Simulation summary

With r2SCAN+rVV10, we obtain for ordered MgHfSb0.5As0.5 [Cmcm] a density of electronic states g(E) within roughly 0.4 eV on either side of the Fermi level of 0.405 states/eV per atom.